With RPBE//rev-vdW-DF2, we obtain for the reaction SiCH3* + H* → CH4* + Si* on Ir(111) an activation energy relative to the separately adsorbed reactants of 2.20 eV.
With rev-vdW-DF2, we obtain for the CHC + O → C2 + OH reaction with all species adsorbed on Ru(10-15) (remark: this method missed its lab check; a lower path, on which other bonds change too, may exist) an activation energy relative to the separately adsorbed reactants of 2.12 eV.
Calculations on the reaction MoBr2* + H* → MoBr* + HBr* on Mo(110) with RPBE//rev-vdW-DF2 (remark: probably too high; only an estimate, as no saddle converged; the top lies below the separated reactants or products) yield an activation energy relative to the separately adsorbed reactants of 2.39 eV.
Calculations on the CH₃N(CH₃)CHCHN(CH₃)CH₃ + O → CH₃N(CH₃)CHCN(CH₃)CH₃ + OH reaction with all species adsorbed on Co(0001) with optB88-vdW//rev-vdW-DF2 (remark: the same calculation in rev-vdW-DF2 missed its lab check) yield an activation energy relative to the separately adsorbed reactants of 0.96 eV.
Calculations on the RhH(CO)₂ + H → Rh(CO)₂ + H₂ reaction with all species adsorbed on Rh(111) with rev-vdW-DF2 (remark: this method missed its lab check; the barrier may be too low, as DFT didn't follow the whole path) yield an activation energy relative to the separately adsorbed reactants of 1.14 eV.
With rev-vdW-DF2, we obtain for the reaction TiI4* + SiI3* → TiI3* + SiI4* on Si-terminated C49-TiSi2(021) (axes a < c < b) (remark: this method missed its lab check; the surface itself rearranges; an adsorbate has partly split; close to its periodic image, so may depend on the cell's size; further bonds break past the saddle; the top lies below the separated reactants or products) an activation energy relative to the separately adsorbed reactants of 0.51 eV.
With RPBE//rev-vdW-DF2, we obtain for MoI₄* + SiI₃* → MoI₃* + SiI₄* on Mo₃Si(110) (Si termination) (remark: close to its periodic image, so may depend on the cell's size) an activation energy relative to the separately adsorbed reactants of 1.26 eV.
With r2SCAN+rVV10//rev-vdW-DF2, we obtain for the CH₃C(CH₃)O + O → CH₃C(CH₂)O + OH reaction with all species adsorbed on Cu(111) (remark: the same calculation in rev-vdW-DF2 missed its lab check; a lower minimum lies just before the saddle) an activation energy relative to the separately adsorbed reactants of 0.03 eV.
With optB88-vdW//rev-vdW-DF2, we obtain for W(CH₃)(ads) + H(ads) → W(ads) + CH₄(ads) on Si-terminated tetragonal WSi₂(112) (remark: the same calculation in rev-vdW-DF2 missed its lab check; probably too high; only an estimate, as no saddle converged) an activation energy relative to the separately adsorbed reactants of 1.27 eV.
Calculations on the surface reaction Co(CH₂CHCH₂)(CO)₃(ads) + H(ads) → Co(CO)₃(ads) + CH₃CHCH₂(ads) on Co/Si-terminated CoSi(100) with RPBE//rev-vdW-DF2 (remark: the saddle is only one stage's, and another may be higher; DFT didn't follow the whole path) yield an activation energy relative to the separately adsorbed reactants of 0.65 eV.
With optB88-vdW//rev-vdW-DF2, we obtain for TaBr₂* + H* → TaBr* + HBr* on the N-terminated ε-TaN(10-11) surface (remark: the same calculation in rev-vdW-DF2 missed its lab check; only an estimate, as no saddle converged) an activation energy relative to the separately adsorbed reactants of 3.09 eV.
With RPBE//rev-vdW-DF2, we obtain for the reaction PtF* + H* → Pt* + HF* on Si-terminated PtSi(011) (axes b < a < c) an activation energy relative to the separately adsorbed reactants of 1.62 eV.
With optB88-vdW//rev-vdW-DF2, we obtain for the reaction SiH4* + Cl* → SiH3* + HCl* on Ni/Si-terminated NiSi(010) (axes b < a < c) (remark: the same calculation in rev-vdW-DF2 missed its lab check) an activation energy relative to the separately adsorbed reactants of 1.21 eV.
Calculations on the CCHCHC + O → CCHCC + OH reaction with all species adsorbed on W(110) with optB88-vdW//rev-vdW-DF2 (remark: the same calculation in rev-vdW-DF2 missed its lab check) yield an activation energy relative to the separately adsorbed reactants of 2.43 eV.
Calculations on the reaction Ti(CH3)Cl3* + H* → Ti(CH3)Cl2* + HCl* on Al-terminated γ-TiAl(110) with optB88-vdW//rev-vdW-DF2 (remark: the same calculation in rev-vdW-DF2 missed its lab check) yield an activation energy relative to the separately adsorbed reactants of 2.28 eV.
Calculations on the step NiCl₂* + Si* → NiCl* + SiCl* on the Ni-terminated δ-Ni₂Si(100) surface (axis setting b < a < c) with r2SCAN+rVV10//rev-vdW-DF2 (remark: the same calculation in rev-vdW-DF2 missed its lab check; the surface itself rearranges; the saddle is only one stage's, and another may be higher; DFT didn't follow the whole path) yield an activation energy relative to the separately adsorbed reactants of 0.23 eV.